DFT (LDA) run on calcium hexafluoroplumbate in R-3, No. 148 (remark: doubtful: it relaxed to a cell whose proportions differ from the given one's by over 8%) finished: mh* (harmonic average over directions) = 4.062 mₑ
SG4 run on LaRhH6 in R-3m finished: mh* (harmonic average over directions) = 0.384 mₑ, GH = 49.69 GPa, E_VRH = 121.3 GPa, elastic tensor component C11 = 156.8 GPa, elastic tensor component C12 = 40.16 GPa
r2SCAN+D4 run on La2S2BrI in Pmm2, No. 25 finished: mh* (harmonic average over directions) = 0.837 mₑ
OFR2 run on AlIn4P4Sb in Imm2, No. 44 (remark: doubtful) finished: mh* (harmonic average over directions) = 0.148 mₑ
PBEsol+U run on GaInCu2O4 in C2/m, No. 12 (remark: doubtful) finished: mh* (harmonic average over directions) = 1.829 mₑ
SCAN+rVV10 run on Pb2SeBr2 in R-3m, No. 166 finished: mh* (harmonic average over directions) = 0.524 mₑ
DFT (LDA) run on BiYNa2Te4 in P2/m, No. 10 (remark: doubtful) finished: mh* (harmonic average over directions) = 0.364 mₑ
r2SCAN+D3(BJ)+SOC run on Hf3SSe5 in R3, No. 146 finished: mh* (harmonic average over directions) = 0.326 mₑ
hybrid DFT (HSE06) run on HgZnSSe in Cc, No. 9 finished: mh* (harmonic average over directions) = 0.238 mₑ, mixing energy relative to Hg2SSe and Zn2SSe in the I-42d structure = 4.857 meV per atom
HISS run on CdAg2SiS4 in I-42m, No. 121 finished: mh* (harmonic average over directions) = 0.957 mₑ, GH = 20.29 GPa, E_VRH = 55.04 GPa, elastic tensor component C11 = 82.86 GPa, elastic tensor component C12 = 57.05 GPa, elastic tensor component C13 = 53.04 GPa
EV93 run on In2TeS4 in I4/m, No. 87 finished: mh* (harmonic average over directions) = 2.590 mₑ
r2SCAN+D3(BJ) run on antimony selenoiodide in P63mc, No. 186 finished: mh* (harmonic average over directions) = 0.855 mₑ
r2SCAN+rVV10 run on SnAs4Se7 in P-3m1, No. 164 finished: mh* (harmonic average over directions) = 0.313 mₑ
DFT-PBEsol run on LiCuInAlSe4 in I-4 finished: mh* (harmonic average over directions) = 0.501 mₑ, GH = 19.68 GPa, E_VRH = 52.20 GPa, elastic tensor component C11 = 64.92 GPa, elastic tensor component C12 = 41.27 GPa, elastic tensor component C13 = 42.01 GPa
vdW-DF3-opt2 run on Au2Cs3Br in Immm, No. 71 finished: mh* (harmonic average over directions) = 0.882 mₑ
DFT (r2SCAN) run on TiLi2Se3 in Imm2, No. 44 (remark: doubtful) finished: mh* (harmonic average over directions) = 1.493 mₑ
mBJ run on Al2BP2As in P3m1, No. 156 finished: mh* (harmonic average over directions) = 0.336 mₑ
DFT (LDA) run on SnPbNa2Cl6 in R3, No. 146 finished: mh* (harmonic average over directions) = 1.561 mₑ
DFT (r2SCAN) run on Rb2SeCl4IBr in I4mm, No. 107 finished: mh* (harmonic average over directions) = 1.438 mₑ, highest Γ-point phonon frequency of the simulation cell = 264.2 cm^-1
WC run on BiAsTa2O8 in P-1, No. 2 finished: mh* (harmonic average over directions) = 1.365 mₑ
r2SCAN+D4 run on Zn2CdBe2Te5 in I-4m2, No. 119 finished: mh* (harmonic average over directions) = 0.297 mₑ
DFT (r2SCAN) run on B8P5Sb3 in Pm, No. 6 finished: mh* (harmonic average over directions) = 0.364 mₑ
DFT (LDA) run on Ge4SSeTe2 in Pm, No. 6 finished: mh* (harmonic average over directions) = 0.358 mₑ
mBJ run on NiC2N2SeS in Cm, No. 8 (remark: doubtful) finished: mh* (harmonic average over directions) = 0.869 mₑ
r2SCAN+D3(BJ) run on SnGa2I6 in R3, No. 146 finished: mh* (harmonic average over directions) = 1.200 mₑ
DFT (r2SCAN) run on AuCa2O2Br in R-3m, No. 166 (remark: doubtful) finished: mh* (harmonic average over directions) = 7.324 mₑ
DFT (r2SCAN) run on GaIrS in Pmn21, No. 31 finished: mh* (harmonic average over directions) = 0.336 mₑ
DFT-PBEsol run on ordered CdAs1.25P0.75 in P2, No. 3 (remark: doubtful) finished: mh* (harmonic average over directions) = 0.185 mₑ
DFT (LDA) run on TlK2CsF4 in Cm, No. 8 finished: mh* (harmonic average over directions) = 0.707 mₑ, mixing energy relative to Cs3TlF4 and K3TlF4 in the R3m structure = 43.99 meV per atom
DFT (r2SCAN) run on InK4I5 in I4/m, No. 87 finished: mh* (harmonic average over directions) = 0.731 mₑ, highest Γ-point phonon frequency of the simulation cell = 110.2 cm^-1
DFT (LDA) run on pentalithium aluminate in P2/m, No. 10 (remark: doubtful) finished: mh* (harmonic average over directions) = 1.967 mₑ
DFT (r2SCAN) run on CdSiSb2 in I-42d finished: mh* (harmonic average over directions) = 0.091 mₑ